r2SCAN predicts that Ag grain boundary diffusion along the Σ9 (221)[1-10] symmetric tilt boundary in fcc Au (remark: this method missed its lab check) has a migration barrier of the pair of substitutional Ag and a vacancy on Au sites (along [1-10]) of 0.42 eV, a migration barrier of the pair of substitutional Ag and a vacancy on Au sites (along [11-4]) of 0.52 eV and a migration barrier of the Ag interstitial or interstitialcy (along [11-4]) of 0.50 eV.